Compound	System	Method	Remark	Result
wurtzite GaN with B on 8.33% of the cation sites	(0001) film at -3% biaxial strain, one quasi-random Ga44B4N48 cell	r2SCAN+rVV10	not checked against measurements	lattice constant a 3.031 angstrom; lattice constant c 5.171 angstrom
interstitial H in a non-crystalline In-Ga-Zn mixed oxide (In:Ga:Zn = 1:4:1 by moles of metal)	E_F at the CBM, referenced to ½H2	HSE06 (relaxed in HSE06)	a learned potential made the glass; not checked against measurements	formation energy standard deviation among defect sites, charge +1 0.27 eV; standard deviation of E_form across sites for q = -1 (only the hydride included at q = -1) 0.41 eV